DFT (r2SCAN) gives a Brᵢ center in orthorhombic TiSi₂ in Fddd (most stable site, Br takes a site of Si and pushes that atom out, Br next to 5 Ti and 10 Si, host Si displaced off the lattice sites) a vibrational energy ħω of Br in the fixed host (lowest of three modes) of 20 meV, a vibrational energy ħω of Br in the fixed host (middle of three modes) of 23 meV and a vibrational energy ħω of Br in the fixed host (highest of three modes) of 24 meV. DFT (r2SCAN) gives one Br atom captured by the Ni monovacancy in cubic NiAl in Pm3̄m (Br next to 8 Al and 6 Ni) a vibrational energy ħω of Br in the fixed host (lowest of three modes) of 16 meV, a vibrational energy ħω of Br in the fixed host (middle of three modes) of 16 meV and a vibrational energy ħω of Br in the fixed host (highest of three modes) of 16 meV. DFT (r2SCAN) gives one Br atom captured by the Al monovacancy in tetragonal CuAl₂ in I4/mcm (Br next to 6 Al and 4 Cu) a vibrational energy ħω of Br in the fixed host (lowest of three modes) of 13 meV, a vibrational energy ħω of Br in the fixed host (middle of three modes) of 16 meV and a vibrational energy ħω of Br in the fixed host (highest of three modes) of 17 meV. DFT (r2SCAN) predicts that Brᵢ diffusion in hexagonal Ru in P6₃/mmc (at the highest saddle for diffusion in three dimensions, Br next to 5 Ru, host Ru displaced off the lattice sites) has a vibrational energy ħω of Br in the fixed host (lower of two modes across the path) of 32 meV and a vibrational energy ħω of Br in the fixed host (higher of two modes across the path) of 45 meV.